| formula | space group | system | method | theoretical largest energy gap near the Fermi level [eV] | theoretical energy gap between occupied and unoccupied states [eV] |
|---|---|---|---|---|---|
| Sc3In3Al2N8 | P3m1, #156 | - | HSE | 2.814 | 2.814 |
| Rb3OI | P63/mmc, #194 | - | PBEsol+SOC | 0.921 | 0.921 |
| Hf2Zr2S5Se3 | P3m1 | As substituting for S (site 5 of 5), 1 in 15 | rVV10 | 0.235 | 0.000 |
| Ga3Al3As4Sb2 | P3m1, #156 | Si_Al defect (site 3 of 3), 1/12 substitution | HSE | 0.511 | 0.000 |